According to RPBE on rescaled r²SCAN geometries, P bound to the Si vacancy in Ni<sub>2</sub>Si (Pnma) (remark: not checked against measurements; the lowest interstitial has a host atom off its site, which may take a high barrier to reach; in the undisturbed crystal it would dissolve less, bind to vacancies more strongly and perhaps move faster) has a common logarithm of the vacancy content per matrix atom that puts half of the P in P–vacancy complexes at 100 °C of -61.3, a common logarithm of the vacancy content per matrix atom that puts half of the P in P–vacancy complexes at 400 °C of -34.3 and a common logarithm of the vacancy content per matrix atom that puts half of the P in P–vacancy complexes at 800 °C of -21.8.